Simulation summary

According to rev-vdW-DF2, Al3GaP2Bi2 (C2) (remark: doubtful: it includes the strain energy of another functional's geometry) has a mixing energy relative to Al2PBi and Ga2PBi in the I-42d structure of 1.892 meV per atom.